Calculated properties

Q: What does LAK ΔSCF on r2SCAN geometries give for an O atom (of a hydroxyl; neighbours Zn at 1.93 Å (which has 4 O), Zn at 1.98 Å (5 O); H at 0.973 Å; 0.97 Å from the defect) at interstitial H (charge -1; as a hydroxyl; nearest metals Zn at 2.4 Å, Zn at 2.6 Å, In at 2.8 Å, Zn at 3.2 Å and In at 3.3 Å) in amorphous InGaZnO4 of low density (5.53 g/cm³) (remark: a learned potential made the glass; metals trap two of the electrons, and in HSE06 such forms are almost never as stable as charge +1; without the cell's charged background, about 0.2 eV higher per unit of positive charge)?
A: The O 1s BE shift vs. mean O BE of the defect-free film is 0.74 eV.